With r²SCAN, we obtain for an O atom (neighbours Ga at 1.78 Å (which has 4 O), Ga at 1.89 Å (4 O), Zn at 1.93 Å (4 O); 3.51 Å from the defect) at an O vacancy holding one H (charge -1; as H on metal; the missing O was bonded to 2 In and 1 Zn; nearest metals In at 1.6 Å, In at 1.8 Å, Zn at 2.2 Å, Zn at 2.6 Å and In at 3.4 Å) in low-density a-InGaZnO<sub>4</sub> model with ρ = 5.24 g·cm⁻³ (remark: not checked against measurements; a learned potential made the glass; metals trap two of the electrons, and in HSE06 such forms are almost never as stable as charge +1; without the cell's charged background, about 0.2 eV higher per unit of positive charge; with the core hole its sign may differ) an O 1s BE shift (initial state only) vs. mean O BE of the defect-free film of -0.41 eV and an initial-state O 1s core-level binding energy shift relative to the same atom in the defect-free structure of -0.69 eV.